{"formula": "3R-MoS2", "case": "free-standing 2D crystal, 1 monolayer", "xc": "r²SCAN+rVV10", "theoretical energy gap [eV]": 1.78}
{"formula": "NaBiSe2", "sg": "Fd-3m", "case": "(001) surface, 12.1 Å film", "xc": "HSE06@PBE", "theoretical energy gap [eV]": 2.07}